DFT (PBEsol) predicts that Fe substituting for Co (site 4 of 4) in Co8GeSi7 (space group R3) (1 in 16) has a theoretical E_gap (HOMO-LUMO) of 0.000 eV. DFT (PBE) gives PdSeS (space group P21/c) a theoretical E_gap (HOMO-LUMO) of 0.000 eV. r2SCAN meta-GGA gives C substituting for N (site 3 of 5) in Sc3InN4 (space group Pmmm) (1 in 16) (remark: doubtful: the moment doesn't fit the electron count, so bands are partly filled on this k-mesh) a theoretical E_gap (HOMO-LUMO) of 0.000 eV. BLYP predicts that Al incorporated on the Sc sublattice (Al(Sc)) (site 3 of 3) in YScN2 (space group P3m1) (1 of 9 replaced) has a theoretical E_gap (HOMO-LUMO) of 0.182 eV.